Calculated properties

When GdRh₂Cu₂Ga₈ (space group No. 69) is calculated with PBE+U, the net moment is 0.0 μB per atom.
We ran PBE+U on LiVTe3O12 (space group P2) and found that its net moment is 0.0 μB per atom.